{"compound": "PdMgF₆", "space_group": "R3̄", "method": "r²SCAN", "remark": "without LO-TO splitting", "highest zone-center phonon [cm⁻¹]": 607}
{"compound": "Sn₆O", "space_group": "P3̄1m", "method": "HSE", "remark": "without LO-TO splitting", "highest zone-center phonon [cm⁻¹]": 132}